First-principles data

Compound; Symmetry; Functional; Result
C12H8CdN8; No. 15; r2SCAN+rVV10; "field gradient Vzz (Cd) 4.26 ×10²¹ V/m²; field gradient's asymmetry (Cd) 0.83"
Mg3Ni2Ga2; No. 57; r²SCAN; "field gradient Vzz (Ni) -2.94 ×10²¹ V/m²; field gradient's asymmetry (Ni) 0.60; quadrupole coupling size (Ni) 11.5 MHz; highest NQR line (Ni) 6.10 MHz"
LaNi3Ga; No. 74; r²SCAN; "field gradient Vzz (La) -2.95 ×10²¹ V/m²; field gradient's asymmetry (La) 0.26; quadrupole coupling size (La) 14.7 MHz; highest NQR line (La) 3.13 MHz; field gradient Vzz (Ga) -9.74 ×10²¹ V/m²; field gradient's asymmetry (Ga) 0.38"
MgMoRh6; P4/mmm; r²SCAN; "field gradient Vzz (Mg) 0.21 ×10²¹ V/m²; field gradient's asymmetry (Mg) 0.00; quadrupole coupling size (Mg) 0.990 MHz; highest NQR line (Mg) 0.297 MHz; field gradient Vzz (Mo) -2.94 ×10²¹ V/m²; field gradient's asymmetry (Mo) 0.00"